{"formula": "zinc-blende HgS", "xc": "CHGNet 0.3.0 (machine-learned potential)", "polycrystalline longitudinal sound velocity [km s⁻¹]": 3.297, "polycrystalline transverse sound velocity [km s⁻¹]": 1.393, "elastic Debye temperature θ_D [K]": 156.4, "expt.": "HgS (cinnabar, P3121): longitudinal speed of sound = 2.4 km/s, transverse speed of sound = 1.27 km/s; HgS (phase not stated): Debye temperature = 152 K (calorimetric, extrapolated to 0 K)"}
{"formula": "lime (CaO)", "xc": "MACE-MPA-0+D3(BJ) (machine-learned potential)", "polycrystalline longitudinal sound velocity [km s⁻¹]": 8.020, "polycrystalline transverse sound velocity [km s⁻¹]": 4.831, "elastic Debye temperature θ_D [K]": 664.8, "expt.": "longitudinal speed of sound = 8.12 km/s (rock salt, polycrystal), transverse speed of sound = 4.739 km/s (rock salt, 273 K, Hill average of single-crystal constants, ultrasonic pulse), Debye temperature = 654 K (lime, polycrystal, 298 K, from elastic constants, 98% dense)"}
{"formula": "antifluorite Mg2C", "xc": "DFT (PBEsol)", "polycrystalline longitudinal sound velocity [km s⁻¹]": 9.072, "polycrystalline transverse sound velocity [km s⁻¹]": 5.763, "elastic Debye temperature θ_D [K]": 796.4}
{"formula": "orthorhombic Ni2MnFe", "sg": "No. 47", "case": "(3+3) SL", "xc": "DFT (PBEsol)", "remark": "doubtful", "polycrystalline longitudinal sound velocity [km s⁻¹]": 5.992, "polycrystalline transverse sound velocity [km s⁻¹]": 3.411, "elastic Debye temperature θ_D [K]": 509.5}
{"formula": "orthorhombic CaUSi4", "sg": "No. 51", "case": "(2+2) SL", "xc": "DFT (PBEsol)", "remark": "not the ground state", "polycrystalline longitudinal sound velocity [km s⁻¹]": 5.358, "polycrystalline transverse sound velocity [km s⁻¹]": 3.053, "elastic Debye temperature θ_D [K]": 383.8}
{"formula": "tetragonal MnIrPt2", "sg": "No. 123", "xc": "DFT (r2SCAN)", "remark": "not the ground state", "polycrystalline longitudinal sound velocity [km s⁻¹]": 4.780, "polycrystalline transverse sound velocity [km s⁻¹]": 2.618, "elastic Debye temperature θ_D [K]": 355.9}
{"formula": "Mn2VSi", "sg": "F-43m", "xc": "SevenNet-0 (machine-learned potential)", "polycrystalline longitudinal sound velocity [km s⁻¹]": 5.798, "polycrystalline transverse sound velocity [km s⁻¹]": 1.984, "elastic Debye temperature θ_D [K]": 297.8}
{"formula": "cubic TaFe4Zn", "sg": "No. 216", "xc": "DFT (LDA)", "polycrystalline longitudinal sound velocity [km s⁻¹]": 5.842, "polycrystalline transverse sound velocity [km s⁻¹]": 3.076, "elastic Debye temperature θ_D [K]": 451.8}